We ran TASK on r²SCAN+rVV10 geometries on a shorted capacitor of polar (Pca21) Hf0.5Zr0.5O2 (001) between W(110) electrodes (8 cation planes thick, ordered alloy, bcc W strained to fit the film, abrupt single-domain model, polarization counted from cubic fluorite, with 1 O added for each outermost cation at its top interface, polarized away from the top interface) (remark: not checked against measurements) and found that its top-contact Schottky barrier for electrons minus that of the stoichiometric contact is 0.60 eV.

When a shorted capacitor of polar (Pca21) Hf0.5Zr0.5O2 (111) between Ru(0001) electrodes (6 cation planes thick, ordered alloy, hcp Ru strained to fit the film, abrupt single-domain model, polarization counted from cubic fluorite, with 1/4 O removed for each outermost cation at its top interface, polarized away from the top interface) is calculated with r²SCAN+rVV10 (remark: not checked against measurements), the top-contact Schottky barrier for electrons minus that of the stoichiometric contact is -0.14 eV.

When a shorted capacitor of polar (Pca21) Hf0.5Zr0.5O2 (001) between Mo(110) electrodes (8 cation planes thick, ordered alloy, bcc Mo strained to fit the film, abrupt single-domain model, polarization counted from cubic fluorite, with 1/2 O added for each outermost cation at its top interface, polarized toward the top interface) is calculated with r²SCAN+rVV10 (remark: not checked against measurements), the top-contact Schottky barrier for electrons minus that of the stoichiometric contact is 0.09 eV.

When a short-circuited Al(111)/wurtzite Al₀.₆₇Sc₀.₃₃N(0001)/Al(111) capacitor (8 cation planes thick, ordered alloy with zigzag chains of the rarer cation, fcc Al strained to fit the film, abrupt single-domain model, with 1/3 F added for each outermost cation at its top interface, polarized away from the top interface) is calculated with PBEsol on r²SCAN+rVV10 geometries (remark: not checked against measurements; an electrode reconstructed; an electrode reconstructed in the reference capacitor), the top-contact Schottky barrier for electrons minus that of the stoichiometric contact is 0.64 eV.

We ran TASK on r²SCAN+rVV10 geometries on a short-circuited Pt(111)/wurtzite Al₀.₆₇Sc₀.₃₃N(0001)/Pt(111) capacitor (8 cation planes thick, ordered alloy with zigzag chains of the rarer cation, fcc Pt strained to fit the film, abrupt single-domain model, with Al in place of all the outermost cations at its top interface, polarized toward the top interface) (remark: not checked against measurements) and found that its top-contact Schottky barrier for electrons minus that of the stoichiometric contact is -0.32 eV.

We ran TASK on r²SCAN+rVV10 geometries on a shorted capacitor of polar (Pca21) Hf0.5Zr0.5O2 (001) between Ti-ended TiN(111) electrodes (8 cation planes thick, ordered alloy, rock-salt TiN strained to fit the film, abrupt single-domain model, polarization counted from cubic fluorite, with 1 O removed for each outermost cation at its top interface, polarized toward the top interface) (remark: not checked against measurements; a band edge is near the Fermi level in r2SCAN+rVV10, so carriers may spill into the film; the reference film became distorted at an interface) and found that its top-contact Schottky barrier for electrons minus that of the stoichiometric contact is -0.64 eV.